Simulation summary

the reaction W(CH3NCH2)(N(CH3)2)* → W(N(CH3)2)* + CH3NCH2* on Si-terminated tetragonal WSi2(112) was studied in rev-vdW-DF2 (remark: this method missed its lab check; a much lower path may exist; an earlier saddle may be higher), where its activation barrier from the adsorbed reactant equals 1.18 eV.
Within rev-vdW-DF2, the reaction Al(CH3)2ClI* → Al(CH3)ClI* + CH3* on Al-terminated Al3Ta(110) (remark: this method missed its lab check; the barrier may be too low, as DFT didn't follow the whole path) is found to have an activation barrier from the adsorbed reactant of 0.92 eV.
Within RPBE//rev-vdW-DF2, the reaction NiCp(NO)* → Ni(cyclo[CCHCHCHCH])(NO)* + H* on Al/Ni-terminated NiAl(110) is found to have an activation barrier from the adsorbed reactant of 1.88 eV and an energy of the transition state relative to the gas-phase reactant of 1.30 eV.
Within optB88-vdW//rev-vdW-DF2, loss of one H atom from adsorbed CH<sub>3</sub>O to the surface, forming HCHO* and H*, on Si-terminated CoSi<sub>2</sub>(111) (remark: the same calculation in rev-vdW-DF2 missed its lab check) is found to have an activation barrier from the adsorbed reactant of 1.27 eV.
Within optB88-vdW//rev-vdW-DF2, the reaction Ti(CH3NCH2)(N(CH3)2)* → Ti(N(CH3)2)* + CH3NCH2* on N/Ti-terminated TiN(100) (remark: the same calculation in rev-vdW-DF2 missed its lab check; the top lies below the separated reactants or products) is found to have an activation barrier from the adsorbed reactant of 2.01 eV.
Within rev-vdW-DF2, PF<sub>2</sub>* → PF* + F* on Al/Rh-terminated RhAl(110) (remark: this method missed its lab check; the saddle has no imaginary mode on a rigid slab) is found to have an activation barrier from the adsorbed reactant of 0.33 eV.
Within rev-vdW-DF2, scission of SiFCH3* into SiCH3* and F* on Si-terminated MnP-type RhSi(011) (cell axes ordered b < a < c) (remark: this method missed its lab check) is found to have an activation barrier from the adsorbed reactant of 0.38 eV.
the reaction Al(C2H5)2(acac)* → Al(C2H5)(acac)* + C2H5* on Al/Ir-terminated IrAl(110) (acac: acetylacetonate) was studied in rev-vdW-DF2 (remark: this method missed its lab check; a bond is so stretched that an adsorbate may be little more than its pieces), where its activation barrier from the adsorbed reactant equals 0.33 eV.
the formation of CO<sub>2</sub>* and an adsorbed hydrogen atom from COOH* on silicon-terminated C49-type TiSi<sub>2</sub>(021) (Miller indices for a < c < b) was studied in r2SCAN+rVV10//rev-vdW-DF2 (remark: the same calculation in rev-vdW-DF2 missed its lab check), where its activation barrier from the adsorbed reactant equals 0.83 eV.
Within rev-vdW-DF2, the reaction Ru(C2H5)Cp(CO)2* → Ru(C2H5)Cp(CO)* + CO* on Ru(0001) precovered with 10.1 H per nm² (1.59 nm² cell) (remark: this method missed its lab check on clean surfaces' barriers; the search may have missed a lower arrangement of the layer) is found to have an activation barrier from the adsorbed reactant of 0.14 eV, an energy of the transition state relative to the gas-phase reactant of -2.32 eV and an energy of the transition state less that on the clean surface, both relative to the gas of 0.36 eV.
Within RPBE//rev-vdW-DF2, the reaction SiH2F* → SiH2* + F* on Ru/Si-terminated CsCl-type RuSi(110) is found to have an activation barrier from the adsorbed reactant of 0.96 eV.
the splitting of adsorbed NHNH into adsorbed NHN and one hydrogen adatom on the nitrogen-terminated (10-11) plane of epsilon-phase TaN was studied in rev-vdW-DF2 (remark: this method missed its lab check), where its activation barrier from the adsorbed reactant equals 1.27 eV and its energy of the transition state relative to the gas-phase reactant equals -3.28 eV.
Within optB88-vdW//rev-vdW-DF2, loss of one H atom from adsorbed CHCHC to the surface, forming CCHC* and H*, on Al-terminated Al<sub>3</sub>Ti(110) (remark: the same calculation in rev-vdW-DF2 missed its lab check) is found to have an activation barrier from the adsorbed reactant of 1.07 eV.
Within RPBE//rev-vdW-DF2, CHCHCH* decomposition to C<sub>2</sub>H<sub>2</sub>* + CH* on an Si-terminated IrSi(011) slab with axes labelled so that b < a < c is found to have an activation barrier from the adsorbed reactant of 2.03 eV.
Within optB88-vdW//rev-vdW-DF2, the surface reaction CH<sub>2</sub>C(O)CHC(CH<sub>2</sub>)O_ads → CH<sub>2</sub>C(O)CHC(CH)O_ads + H_ads on single-crystal Mo(321) (remark: the same calculation in rev-vdW-DF2 missed its lab check) is found to have an activation barrier from the adsorbed reactant of 0.58 eV.
Within RPBE//rev-vdW-DF2, CH<sub>2</sub>N* → HCN* + H* on Al/Co-terminated CoAl(110) (remark: may include the slab's own magnetism) is found to have an activation barrier from the adsorbed reactant of 0.84 eV.
Within rev-vdW-DF2, the reaction AlF* → Al* + F* on Rh(211) (remark: this method missed its lab check) is found to have an activation barrier from the adsorbed reactant of 1.69 eV and an energy of the transition state relative to the gas-phase reactant of -2.14 eV.
scission of surface-bound Sc(C<sub>2</sub>H<sub>4</sub>)Br<sub>2</sub> into surface-bound ScBr<sub>2</sub> and C<sub>2</sub>H<sub>4</sub> on the Al/Sc termination of Al<sub>3</sub>Sc(111) was studied in optB88-vdW//rev-vdW-DF2 (remark: the same calculation in rev-vdW-DF2 missed its lab check), where its activation barrier from the adsorbed reactant equals 0.46 eV.
the reaction SiH2Cl2* → SiHCl2* + H* on Ni/Si-terminated NiSi(111) precovered with 1.9 acac per nm² (1.54 nm² cell, acac: acetylacetonate) was studied in r2SCAN+rVV10//rev-vdW-DF2 (remark: the same calculation in rev-vdW-DF2 missed its lab check on clean surfaces' barriers), where its activation barrier from the adsorbed reactant equals 0.02 eV, its reverse activation barrier from the separately adsorbed products equals 1.08 eV and its energy of the transition state relative to the gas-phase reactant equals -0.63 eV.
Within optB88-vdW//rev-vdW-DF2, the surface reaction CH<sub>3</sub>CH<sub>2</sub>OH_ads → CH<sub>2</sub>CH<sub>2</sub>OH_ads + H_ads on single-crystal Cu(111) (remark: the same calculation in rev-vdW-DF2 missed its lab check) is found to have an activation barrier from the adsorbed reactant of 1.54 eV and an energy of the transition state relative to the gas-phase reactant of 0.99 eV.
Within rev-vdW-DF2, the surface reaction CH<sub>3</sub>C(CH<sub>3</sub>)N_ads → CH<sub>3</sub>C(CH<sub>2</sub>)N_ads + H_ads on single-crystal Ni(111) (remark: this method missed its lab check) is found to have an activation barrier from the adsorbed reactant of 0.82 eV.
the reaction Mo((CH3)3CN)(NH2)* → Mo((CH3)3CNH)(NH)* on Mo/N-terminated β-Mo2N(001) was studied in r2SCAN+rVV10//rev-vdW-DF2 (remark: the same calculation in rev-vdW-DF2 missed its lab check; the program warned about an electronic state; a much lower path may exist), where its activation barrier from the adsorbed reactant equals 2.75 eV.
Within r2SCAN+rVV10//rev-vdW-DF2, the reaction Cu(hfac)2* → Cu(CF3C(O)CC(CF3)O)(hfac)* + H* on Al-terminated θ-CuAl2(001) precovered with 15.9 Al per nm² (1.83 nm² cell, hfac: hexafluoroacetylacetonate) (remark: the same calculation in rev-vdW-DF2 missed its lab check on clean surfaces' barriers; it may split as it lands; only an estimate, as no saddle converged) is found to have an activation barrier from the adsorbed reactant of 2.42 eV.
the elementary step SiFN(CH<sub>3</sub>)<sub>2</sub>* + * → N(CH<sub>3</sub>)<sub>2</sub>* + SiF* on Si-terminated NbSi<sub>2</sub>(10-12) was studied in RPBE//rev-vdW-DF2 (remark: the barrier may be too low, as DFT didn't follow the whole path), where its activation barrier from the adsorbed reactant equals 0.28 eV.